At the HSE06 with r²SCAN's spin-orbit shift level, the PbFI/GeH vdW heterojunction shows a theoretical lower sheet's gap of 1.95 eV and a theoretical upper sheet's gap of 2.77 eV.